the aqueous cleavage of the Si-N bond of Si(NHSiH3)2F-NHSiH3 (a cluster model of silicon nitride) by F⁻, 3 further explicit waters, etchant at 1 mol/L, an alternative to the lowest path found, associative path; ωB97M-V/SMD//B3LYP-D4 (remark: this method missed its lab check; ωB97M-V's Si-N barriers are far below those from measured etch rates); activation free energy at 25 °C (largest rise from the reactants or any earlier minimum) 80.4 kJ/mol
wet-chemical oxidation of the silicon–germanium bond in SiH2(GeH3)–GeH3 (SiGe cluster model) by aqueous peracetic acid, oxidation by a one-step mechanism, 1 mol dm⁻³ etchant, 3 explicit water molecules added; r²SCAN-D4/SMD//B3LYP-D4 (remark: this method missed its lab check; ωB97M-V's barriers for Ge and SiGe are far above those from measured etch rates); activation free energy at 25 °C (largest rise from the reactants or any earlier minimum) 76.8 kJ/mol; common logarithm of the transition-state theory (TST) rate per bond per second in 1 molar etchant at 25 °C -0.7
the aqueous cleavage of the Si-C bond of Si(OSiH3)2(OH)-CH3 (a cluster model of a low-k organosilicate) by HF, 3 further explicit waters, etchant at 1 mol/L, an alternative to the lowest path found, associative path; LC-ωPBE-D3(BJ)/SMD//B3LYP-D4 (remark: this method missed its lab check); activation free energy at 25 °C (largest rise from the reactants or any earlier minimum) 176.0 kJ/mol
H3PO4-assisted hydrolysis of the Si–N bond in SiH3-NHSiH3 (a cluster model of H-rich nitride or polysilazane) in aqueous solution, 3 additional explicit water molecules, 1 M etchant, associative mechanism; ωB97M-V/C-PCM//B3LYP-D4 (remark: this method missed its lab check; ωB97M-V's Si-N barriers are far below those from measured etch rates); activation free energy at 25 °C (largest rise from the reactants or any earlier minimum) 56.0 kJ/mol; common logarithm of the transition-state theory (TST) rate per bond per second in 1 molar etchant at 25 °C 3.0